{"formula": "AgCoY", "sg": "Cmcm", "xc": "r2SCAN meta-GGA", "bulk modulus [GPa]": 73}